First-principles data

Calculations on Cs2TeSe2 in Immm with r2SCAN yield a net spin moment of 0.00 μB per atom.
With r2SCAN, we obtain for AlInPt in No. 123 a net spin moment of 0.00 μB per atom.
With r2SCAN, we obtain for alpha-VBiPbO5 a net spin moment of 0.00 μB per atom.
With r2SCAN, we obtain for Be2ZrF8 in I-4m2 a net spin moment of 0.00 μB per atom.
With r2SCAN+rVV10, we obtain for RbHIBr in No. 46 a net spin moment of 0.00 μB per atom.
With r2SCAN, we obtain for Cu2BaGe2O7 in No. 62 a net spin moment of 0.00 μB per atom.
With r2SCAN, we obtain for Al9Rh2 in No. 14 a net spin moment of 0.00 μB per atom.
With PBEsol, we obtain for Zn2ZrSc in No. 225 a net spin moment of 0.00 μB per atom.